DFT results

compound, symmetry, theory, result
Nd2Co2Al, Immm, DFT (r2SCAN), site moments without 4f moments (Nd) -0.10 μB; site moments without 4f moments (Co) 1.51 μB
SmPu2O6, P-3m1, DFT (r2SCAN), site moments without 4f moments (Pu) 3.23 μB